Formula	Symmetry	System	Method	Remark	Result
ordered Hf0.5Zr0.5O2	Pc, monoclinic	C substitutional on O, on the O site with 1 Hf + 2 Zr neighbours at a mean 2.11 Å, net spin 0 μB at charge 0 and 1 μB at charge -1, in a metastable form at charge -1	DFT (r2SCAN)	one charge is never the lowest (negative U); a lower electronic state was found; the host also self-traps holes; such energies were too low in their lab check	classical (Franck-Condon) emission energy for radiative hole capture at charge -1 0.93 eV
monoclinic HfO2	-	H interstitial complexed with the O self-interstitial, net spin 1 μB at charge +2 and 0 μB at charge +1, in a metastable form at charge +2	DD-r2SCAN	the pair isn't bound at some charges; one charge is only metastable; such values missed their lab check	vertical photoluminescence energy for electron capture at charge +2 4.73 eV